{"formula": "BaCaTi2O6", "sg": "P4/mmm, tetragonal", "case": "+2.4% biaxial strain in the (110) plane", "xc": "LDA", "lattice constant a [Å]": 3.898, "c-axis lattice parameter [Å]": 7.926, "D_calc [g/cc]": 5.093, "average distance from each atom to its closest neighbor [Å]": 2.099, "shortest Ba–X distance (X in the first shell) [Å]": 2.702, "longest Ba–X distance (X = first-shell neighbor) [Å]": 2.860}
{"formula": "Cr3Mn3Ni16Si7", "sg": "P1", "xc": "PBE", "maximum local spin moment [μ_B]": 3.600}